| crystal | symmetry | case | method | remark | ionization energy [eV] |
|---|---|---|---|---|---|
| monoclinic silver monoxide | - | (10-1) face, top layer O, then 2 Ag, from the bulk band edges | r2SCAN | - | 5.7 |
| SmSr2SbO6 | P2_1/c | (001) face, top layer O, then 2 Sr, from the bulk band edges | HSE06 | 4f levels left out | 5.3 |